Crystal & Space group & Functional & Remark & Heat of formation [eV per atom] \\
\hline
tetragonal URh2Si2 & I4/mmm, no. 139 & HSE06 hybrid DFT & - & -1.24 \\
orthorhombic EuCrSb3 & Pbcm, no. 57 & PBE+U & - & -0.37 \\
orthorhombic MoZn2 & Cmcm, no. 63 & r2SCAN meta-GGA & - & 0.13 \\
triclinic Mg2CuAs2O8 & P-1, no. 2 & WC & doubtful: it includes the strain energy of another functional's geometry & -1.65 \\
triclinic InGa3SbAs3 & P1, no. 1 & DFT (PBEsol) & - & -0.21 \\
tetragonal Au5Ga3 & P4/mmm, no. 123 & r2SCAN+SOC & doubtful: it includes the strain energy of another functional's geometry & -0.09 \\
tetragonal Ir8Ga & I4/mmm, no. 139 & MACE-MPA-0 (machine-learned potential) & - & -0.04 \\
tetragonal V2Cr3 & I4/mmm, no. 139 & RPA@r2SCAN & - & -0.07 \\
trigonal RuW3C2N2 & P3m1, no. 156 & DFT-LDA & doubtful: it includes the strain energy of another functional's geometry & -0.17 \\
tetragonal Hf5Se4 & I4/m, no. 87 & SevenNet-0 (machine-learned potential) & - & -0.96 \\
SnCu3O4 & Pc & r2SCAN meta-GGA & doubtful: it includes the strain energy of another functional's geometry & -0.83 \\
trigonal Be4Zn2Se5Te & P3m1, no. 156 & PET-OMat-S (machine-learned potential) & - & -0.66 \\
orthorhombic BeHgCuTe3 & Imm2, no. 44 & DFT (PBEsol) & - & -0.12 \\
InGa4P2As3 & Imm2 & SCAN & - & -0.37 \\
CrMn3P4 & Pm & HSE06 hybrid DFT & doubtful: it includes the strain energy of another functional's geometry & -0.10 \\
monoclinic ZnPbHg6Te8 & Pm, no. 6 & r2SCAN meta-GGA & doubtful: it includes the strain energy of another functional's geometry & -0.24 \\